compound	case	method	remark	result
zinc-blende SiC (3C, F-43m) with 6.25% Ge substitution on the C sublattice (3.0×10²¹ dopants/cm³)	periodic array of neutral dopants, at the undoped r2SCAN lattice, no spin-orbit coupling	TASK on r2SCAN geometries	not checked against measurements	number of free carriers each dopant contributes to the host bands 0.00
Al adatom overlayer on Ir(100)	1.19 nm² cell	rev-vdW-DF2	not checked against measurements	mean formation energy per adsorbate at 11.8 per nm², against Al(s) -1.52 eV; mean formation energy per adsorbate at 13.4 per nm², against Al(s) -1.38 eV